First-principles data

## CsMgSb (space group P4/nmm)
HSE06 results
calculated band gap: 1.3 eV

## B3GaP3Sb (space group Cm)
r2SCAN+SOC results
calculated band gap: 0.3 eV

## As2S2Te (space group R3m), on the lattice of Sb2S2Te
rVV10 results
calculated band gap: 0.4 eV

## rutile WO2 (space group P42/mnm), -0.5% biaxial strain in the (100) plane
HSEsol+SOC results
calculated band gap: 0.0 eV

## SrZn3 (space group R-3m)
PBEsol results
calculated band gap: 0.0 eV

## GeMgSe2 (space group R-3m)
HSE06 results
calculated band gap: 1.2 eV

## IInO6Ra (space group P312)
HSE06 results
calculated band gap: 4.0 eV

## AuBr3IK5 (space group Cm)
HSE06 results
calculated band gap: 4.0 eV

## GaLaNi2 (space group R-3m)
rev-vdW-DF2 results
calculated band gap: 0.0 eV

## AlBCu2Se4 (space group I-4)
evGW0@r2SCAN results
calculated band gap: 2.4 eV

## AlH6Ti (space group R-3)
LDA results
calculated band gap: 0.0 eV

## Mg2HfZr3In6 (space group I4mm), at 1.5 GPa
HSE06 results
calculated band gap: 0.0 eV

## AgBC4N4 (space group P-43m), -3% uniaxial strain along [001], other dimensions held
LDA results
calculated band gap: 4.2 eV

## Ba2AuP (space group Fm-3m)
HSE06 results
calculated band gap: 1.0 eV

## I4LiY (space group P2/m)
TASK results
calculated band gap: 3.5 eV

## Ag2BiCs (space group Pmmn)
HSE06 results
calculated band gap: 0.0 eV

## BiGa2O8Sb (space group Cmmm)
optB86b-vdW results
remark: doubtful: the gap is so narrow that the bands may be crossed or inverted
calculated band gap: 0.1 eV

## BaCa2S3 (space group Immm)
GW (G₀W₀@PBEsol) results
calculated band gap: 3.2 eV

## ordered LiAlSi0.5Ge0.5 (space group P-4m2)
WC results
calculated band gap: 0.0 eV

## LaLuSi2O7 (space group C2)
HSE06 results
calculated band gap: 6.4 eV

## Na2Se4TaTl (space group I-42m)
HSE06 results
calculated band gap: 2.6 eV

## RhSnV (space group F-43m)
PBEsol+DMFT results
calculated band gap: 0.3 eV

## RbLiBr2 (space group Immm), at 1.5 GPa
DD-RSH-CAM results
calculated band gap: 7.4 eV

## Ru3Ti4W (space group P4/mmm)
HSE06 results
calculated band gap: 0.0 eV